Calculated properties

Formula, Space group, Functional, Volume [A^3/atom]
trigonal Zr₂HfN₃, P3̄m1, PET-MAD-S 1.6 (machine-learned potential), 12.0